With r2SCAN, we obtain for AlMn4Ti4 [#148] a bulk modulus K of 55 GPa. Calculations on Al17N3O21 [#1] with r2SCAN yield a bulk modulus K of 223 GPa. With r2SCAN, we obtain for CFNSi2 [#156] a bulk modulus K of 78 GPa. With PBEsol, we obtain for AsTi [#194] a bulk modulus K of 131 GPa. With r²SCAN+U, we obtain for BFeMnO4 [#62] a bulk modulus K of 193 GPa. With r2SCAN, we obtain for Ga2MgP4Si [#121] a bulk modulus K of 83 GPa. With r2SCAN, we obtain for GaNiSc2 [#225] a bulk modulus K of 101 GPa. Calculations on CoFeGe2Ni2 [#164] with r2SCAN yield a bulk modulus K of 179 GPa.